First-principles data

| Crystal | Space group | System | Functional | Result | experiment |
|---|---|---|---|---|---|
| Ba2Sr2CaTi5O15 | Pm, No. 6 | (110)-oriented surface | r²SCAN | surface energy per unit area 1.15 J/m2 | - |
| Cu2SiTe3 | Cc, No. 9 | - | HSE06 | calculated E_g (direct) 0.97 eV | - |
| Zn2NI | Pnma | - | r²SCAN | cell volume per atom 19.8 A^3/atom | - |
| ZrNbC2 | R-3m, No. 166 | spin-orbit: if heavy | r2SCAN with the coupling to phonons | electronic heat capacity coefficient calculated with r2SCAN, after any correction for spin-orbit interaction 4.66 mJ/(mol K²) | - |
| Pr3Sn5 | Cmcm, No. 63 | - | r2SCAN with the coupling to phonons | γ (r2SCAN) 26.76 mJ/(mol K²) | - |
| m-TaS3 | - | - | r2SCAN+rVV10 | G-modulus 32 GPa; modulus of elasticity in tension 79 GPa | TaS3 (orthorhombic, C2221): Young's modulus = 350 GPa (298 K, along chain axis, vibrating reed) |
| wurtzite-derived MgGeN2 | - | wavelength: 355, thickness: 2000, diameter: 50, bias: 3, gap: HSE06, bands: hse06 | HSE06, with r2SCAN's spin-orbit correction | calculated photodiode E_g 4.18 eV | - |
| Er5Ni2In | I4/mcm, No. 140 | - | GGA-PBEsol | cell volume per atom 22.9 A^3/atom | - |